Computed values

Within LDA, CaLiH3 (space group No. 221) is found to have a hole conductivity effective mass (directional harmonic mean) of 0.226 m_0 and a largest normal-mode wavenumber at the simulation cell's Brillouin-zone center of 1414 cm-1.